CdNiO2 in R-3m, on the lattice of MgNiO2 / DFT-PBE / largest local magnetic moment (spin contribution): 1.531 μB
LiScNi2O4 in P4/nmm / DFT-r2SCAN / largest local magnetic moment (spin contribution): 0.030 μB